non-crystalline Si2N2O with functional groups at areal densities of 1.7 nm⁻² (NH2), 3.4 nm⁻² (OH) and 3.4 nm⁻² (NH), etch step (*NH)(*O)SiF2 + HF(g) → (*NH)SiF3 + *OH (HF breaking the Si-O back bond, with a neighbouring group of the surface as the proton's relay; once the site has reacted with 1 HF), the Si whose 1.62 Å bond is severed, initially bonded to F (1.58, 1.60 Å), O (1.62 Å) and N (1.68 Å), simulation cell of 1.18 nm² by HSE06-D3(BJ)//r2SCAN+rVV10 (remark: r2SCAN+rVV10 missed its lab check on barriers; a higher saddle may lie on the way; its edge-sharing tetrahedra may be unusually reactive; one patch of a glass that a learned potential made; one site of one small amorphous model; the surface is metastable, as it has a lower form) -> activation barrier relative to the adsorbed reactants 1.18 eV, barrier height relative to the separated reactants 0.22 eV, activation energy Ea of the reverse reaction from an intermediate 0.89 eV
AlN in P6_3mc, ordered alloy formed by replacing 1 out of every 8 Al atoms with B, wurtzite phase, neutral Al7BN8 cell with P3m1 symmetry, under uniaxial tensile stress in the [0001] direction by DFT-r2SCAN (remark: the structure may change to another form before the highest stress) -> volume strain εV in tension at ε = 14.4% 10.6 %, volume strain εV in tension at ε = 14.7% 10.9 %, volume strain εV in tension at ε = 15.3% 11.4 %, volume strain εV in tension at ε = 16.6% 12.7 %, volume strain εV in tension at ε = 17.8% 13.8 %, volume strain εV in tension at ε = 18.4% 14.4 %